First-principles data

Q: What does TM give for the neutral Se_{Sn} defect in HgSnSe (space group Cmme) (relative to the pure elements, supercell of 24 atoms) (remark: doubtful: it includes the strain energy of another functional's geometry)?
A: The ΔEf is 1.72 eV.

Q: What does r2SCAN give for ordered ZnS0.4Se0.2Te0.4 (space group Cm)?
A: The ΔHf is -0.75 eV atom⁻¹.

Task: estimate the r2SCAN result for Ni3Ga2Al (space group P-3m1).
Answer: ΔHf -0.47 eV atom⁻¹

Task: estimate the r2SCAN+D4 result for the (001) face of LiCl (lithium chloride) (space group P42/mnm) (thickness t = 11.8 Å).
Answer: electron affinity χ 1.16 eV